DFT results

Calculations on cubic BiSb [Fm-3m, no. 225] with DFT (r2SCAN) yield a volumetric mass density of 8.562 g cm⁻³, a mean distance to the closest neighbouring atom of 3.177 angstrom, a length of lattice vector a of 6.354 angstrom and a minimum Bi–neighbor distance d_min of 3.177 angstrom. As measured, BiSb (R-3m) has a density of 8.392 g/cm³ (284.15 K, specific gravity of Bi-Sb alloy).
Calculations on trigonal Ti2PtSe2Te4 [P3m1, no. 156] with rev-vdW-DF2 yield a volumetric mass density of 7.035 g cm⁻³, a mean distance to the closest neighbouring atom of 2.662 angstrom, a length of lattice vector a of 3.808 angstrom, a c lattice constant of 18.02 angstrom and a mean bond length between the Ti site and its 6 nearest neighbours of 2.700 angstrom.
Calculations on InTe [Pnnm] with DFT (PBEsol) yield a volumetric mass density of 6.713 g cm⁻³, a mean distance to the closest neighbouring atom of 2.861 angstrom, a length of lattice vector a of 4.612 angstrom, a length of lattice vector b of 11.74 angstrom, a c lattice constant of 4.429 angstrom and a mean bond length between the Te site and its 3 nearest neighbours of 2.914 angstrom. Experiment gives InTe (tetragonal, I4/mcm) a density of 6.29 g/cm³.
Calculations on α-quartz GeO2 [P3121] with DFT (PBEsol) yield a volumetric mass density of 4.256 g cm⁻³, a length of lattice vector a of 4.986 angstrom and a c lattice constant of 5.688 angstrom. When it is measured, the density is 4.25 g/cm³ (hexagonal, 298 K) and a = 4.987, c = 5.652 Å (α-quartz type, 299 K).